{"formula": "rhombohedral Ag3Cu4", "sg": "R3, no. 146", "case": "neutral missing copper atom (site 2 of 2), supercell size: 28 atoms, chemical potential limit: Ag-rich", "xc": "HSE06", "remark": "doubtful: it includes the strain energy of another functional's geometry", "E_f [eV]": 0.93}
{"formula": "tetragonal HfPtNiZn", "sg": "I-4m2, no. 119", "case": "(100) surface, 4.0 Å thick film", "xc": "r2SCAN", "workfunction [eV]": 4.26}
{"formula": "trigonal BaV2F6", "sg": "P-31m, no. 162", "case": "neutral missing vanadium atom, 27-site supercell, all Δμ = 0 relative to the elemental phases", "xc": "r2SCAN", "remark": "not the ground state", "E_f [eV]": 0.90}
{"formula": "Sc2Ni5Cu5", "sg": "Pmmm", "case": "neutral Sc interstitial, 24-atom cell, from the pure elements", "xc": "optPBE-vdW", "remark": "doubtful: it includes the strain energy of another functional's geometry", "E_f [eV]": 1.10}
{"formula": "orthorhombic trilead tetraoxide (Pb3O4)", "sg": "Pbam, no. 55", "case": "niobium atom occupying a lead lattice site (site 1 of 2), 1/12 substitution", "xc": "r2SCAN", "computed energy of the lowest unoccupied state relative to the highest occupied state [eV]": 0.000, "computed largest energy gap near the Fermi level [eV]": 0.275, "observed": "Pb3O4 (P42/mbc): band gap = 2.1 eV (n-type)"}
{"formula": "cubic Laves phase YCo2", "xc": "PBEsol", "mean density of states in a window of roughly ±0.4 eV centred on EF [states/eV per atom]": 1.209, "spin polarization around the Fermi energy [%]": -54.43, "largest atomic spin magnetic moment [μ_B]": 1.155}
{"formula": "LiZn2GaSe4", "sg": "I-42m", "case": "Sn substituting for Ga, 1 in 4", "xc": "PBEsol", "remark": "doubtful", "total spin magnetic moment of the cell [μ_B]": 0.104, "largest atomic spin magnetic moment [μ_B]": 0.018}
{"formula": "triclinic Sn5Ge2Si5", "sg": "P1, no. 1", "case": "thallium atom occupying a tin lattice site (site 1 of 5), 1/10 substitution", "xc": "r2SCAN", "ΔE_sub [eV]": 0.89}
{"formula": "cubic Ba2GaSn6", "sg": "Fm-3m, no. 225", "case": "silicon atom occupying a gallium lattice site, 1/4 substitution", "xc": "SCAN+rVV10", "remark": "doubtful: it includes the strain energy of another functional's geometry", "ΔE_sub [eV]": 1.03}
{"formula": "CdHfF6", "case": "(001) film, about 8 Å thick, with H for the outermost F", "xc": "r2SCAN", "ionisation energy [eV]": 7.35}
{"formula": "rhombohedral IrRh4", "sg": "R-3m, no. 166", "case": "silver atom occupying a rhodium lattice site (next to 3 Ir and 9 Rh), 1/28 substitution", "xc": "HSEsol", "mean density of states in a window of roughly ±0.4 eV centred on EF [states/eV per atom]": 0.856}
{"formula": "orthorhombic Ag5Cu4", "sg": "Fmm2, no. 42", "case": "(010) surface, 11.8 Å thick film", "xc": "r2SCAN+SOC", "remark": "doubtful: it includes the strain energy of another functional's geometry", "surface energy per unit area [J/m²]": 1.10}
{"formula": "HfTa3V4C8", "sg": "Pm", "case": "neutral C vacancy (site 7 of 8), 32-atom cell", "xc": "r2SCAN+SOC", "mean density of states in a window of roughly ±0.4 eV centred on EF [states/eV per atom]": 0.434}
{"formula": "HgZnS2", "sg": "Pmc21", "case": "(010) surface, 6.9 Å film", "xc": "r2SCAN+D3(BJ)-ATM", "conduction band minimum below the vacuum level [eV]": 4.23}
{"formula": "Zr3Mn8Al", "sg": "P3m1", "xc": "PBEsol+DMFT", "maximum dynamically screened moment of a d shell in the paramagnetic state [μ_B]": 0.828, "max. d-shell μ_inst [μ_B]": 2.207}
{"formula": "Mn2AlB2 MAB phase", "sg": "Cmmm", "case": "Cr substituting for Al, 1 in 5", "xc": "r2SCAN", "cell length a [Å]": 2.855, "length of lattice vector b [Å]": 11.18, "cell length c [Å]": 2.821, "avg. dopant–NN distance (2 neighbors) [Å]": 2.267, "ΔV/V (per-atom volumes) [%]": 1.054}
{"formula": "V3Co", "sg": "Pm-3n", "case": "Al substituting for V, 1 in 24", "xc": "HSE06", "ΔE_sub [eV]": -0.20}
{"formula": "wurtz-stannite AgCd2GaS4", "case": "platinum atom occupying a silver lattice site, 1/4 substitution", "xc": "PBEsol", "computed energy of the lowest unoccupied state relative to the highest occupied state [eV]": 0.111}
{"formula": "rhombohedral Hg2Zn3Se3Te2", "sg": "R3m, no. 160", "xc": "MACE-MPA-0 (machine-learned potential)", "atomic volume [Å^3/atom]": 29.0}
{"formula": "triclinic CaSb2F12", "sg": "P-1, no. 2", "xc": "r2SCAN+rVV10", "E_f [eV atom⁻¹]": -2.88}
{"formula": "trigonal Co2Ag3Cu", "sg": "P3m1, no. 156", "case": "(11-20) surface, 8.1 Å thick film", "xc": "HSE06", "workfunction [eV]": 4.03}
{"formula": "GdVO4", "sg": "I41/amd", "case": "C substituting for O, 1 in 24", "xc": "RS-DDH", "computed largest energy gap near the Fermi level [eV]": 3.189, "computed energy of the lowest unoccupied state relative to the highest occupied state [eV]": 3.189, "total spin magnetic moment of the cell [μ_B]": 44, "largest atomic spin magnetic moment [μ_B]": 6.965}
{"formula": "orthorhombic Hf5Ru6Sn", "sg": "Immm, no. 71", "xc": "PBEsol", "mean density of states in a window of roughly ±0.4 eV centred on EF [states/eV per atom]": 0.220}
{"formula": "tetragonal VRuNiGa", "sg": "I-4m2, no. 119", "xc": "PBEsol", "lowest optical phonon frequency at Γ (imaginary shown as negative) [cm⁻¹]": 151.0}